When double perovskite LiBa2OsO6 is calculated with DFT-r2SCAN, the magnetic moment per atom is 0.10 Bohr magnetons per atom.
When CaEu(CN2)Br2 (Cm) is calculated with DFT-r2SCAN, the magnetic moment per atom is 1.00 Bohr magnetons per atom.
We ran DFT-r2SCAN on Cr4As3 (Cm) and found that its magnetic moment per atom is 0.00 Bohr magnetons per atom.
When K2FeS2F (#164) is calculated with DFT-r2SCAN, the magnetic moment per atom is 0.00 Bohr magnetons per atom.
We ran DFT-r2SCAN on Gd2GeO5 (#14) and found that its magnetic moment per atom is 0.00 Bohr magnetons per atom.
When Ra2MgRuO6 (#225) is calculated with DFT-r2SCAN, the magnetic moment per atom is 0.00 Bohr magnetons per atom.
When Sc3B4 (#71) is calculated with DFT-r2SCAN, the magnetic moment per atom is 0.12 Bohr magnetons per atom.
We ran r2SCAN+rVV10 on Co2Se3S (#12) and found that its magnetic moment per atom is 0.00 Bohr magnetons per atom.